Calculated properties

* thortveitite-type In2Ge2O7 (C2/m): HSE06 calculated direct gap Eg^dir 3.82 eV, calculated band gap in the presence of spin-orbit coupling 3.82 eV [experiment: band gap 4.43 eV]
* (01-18) rhombohedral TiSnS2 surface (R-3m): r2SCAN surface energy γ 0.4 J/m2
* triclinic La35YMo6O72 (P1): r2SCAN net magnetization 0.0 μ_B/atom
* tetragonal Nb2Mo (I4/mmm): RPBE (remark: −1.52 eV on another face) RPBE Ead(OH) -1.28 eV
* (001) tetragonal Ba2SrTi2O7 surface (I4/mmm): band alignment in G0W0 (on r2SCAN's bands) G₀W₀ ionisation potential (IP) 4.24 eV, EA (G0W0) 0.47 eV
* monoclinic Zr2Ti2Co2In5 (P2/m): r2SCAN modulus of elasticity in shear 62 GPa, Young's modulus 153 GPa
* tetragonal CrNi4 (I4/m): r2SCAN heat of formation 0.0 eV/atom
* monoclinic Nb5Se2S2 (C2/m): r2SCAN net magnetization 0.0 μ_B/atom
* (103) defect chalcopyrite ZnGa2Te4 surface (I-4): r2SCAN+rVV10 surface energy γ 0.5 J/m2
* monoclinic RuGe2 (C2/m): r2SCAN elongation of the equilibrium crystal habit 1.12, Wulff shape flatness 1.18, Wulff area fraction of the main facet family 17 %, average surface energy of the equilibrium crystal shape 1.29 J/m2, formation energy at a particle size of 5 nm -0.063 eV/atom, Wulff shape sphericity Ψ 0.92
* Ge4Te3Se (P2/c), (010) surface: the study of adsorption in HSE06 (starting from r2SCAN+rVV10's structures) (remark: at this coverage) ΔE_S* (HSE06) 0.65 eV, E_ads(O) − E_ads(S) (HSE06) 0.92 eV
* Ga2V3O8 (P63mc), (11-20) surface: r2SCAN ionization energy 4.8 eV